HISS gives an O vacancy with added F near the interface of SiO2 on the polar faces of GaN (1.2 Å into the amorphous SiO2 from interface 1, the Ga face, (0001), of GaN against SiO2) (remark: one site in one model; shallow levels aren't counted; includes a wider rearrangement of the stack) a stable charge with the Fermi level at the VBM of GaN of 1 e and a stable charge with the Fermi level at the CBM of GaN of -1 e.
HISS predicts that interstitial H near the interface of Al2SiO5 on GaN(0001) (2.8 Å into the amorphous Al2SiO5 from interface 2, the N face, (000-1), of GaN against Al2SiO5, bonded to 1 O at charge +1, bonded to 1 Al at charge -1) (remark: one site in one model; shallow levels aren't counted; its depth differs with its charge) has a stable charge with the Fermi level at the VBM of GaN of 1 e and a stable charge with the Fermi level at the CBM of GaN of -1 e.